First-principles data

crystal, symmetry, system, functional, result
TiPdGe, "P31m, #157", "Nb incorporated on the Ti sublattice (Nb(Ti)), 1 out of 9", r2SCAN, electronic density of states near the Fermi level (within about 0.4 eV) 0.557 states/eV per atom
BaSi₂, "P4₃32, #212", "Bi incorporated on the Si sublattice (Bi(Si)), 1 out of 32", SevenNet-l3i5 (machine-learned potential), energy of substitution -0.05 eV
LaPdAl₂Ge, "C2, #5", -, r2SCAN, electronic density of states near the Fermi level (within about 0.4 eV) 0.243 states/eV per atom
CaPtCuGa2, I-4m2, "(100) surface, 4.1 Å film", HSE06, calculated E_gap 0.00 eV